| Formula | Symmetry | Case | Theory | Electron effective mass m* [m₀] |
|---|---|---|---|---|
| PbHfO₃ (lead hafnate) | Ima2, no. 46 | +4.5% shear deformation between [001] and [010] | GGA-PBEsol | 0.44 |